Computed values

Q: What does CHGNet 0.3.0 (machine-learned potential) give for NiAl3 (space group R-3m) (+1.5% biaxial strain in the (0001) plane)?
A: The volume per atom is 14.5 Å³/atom.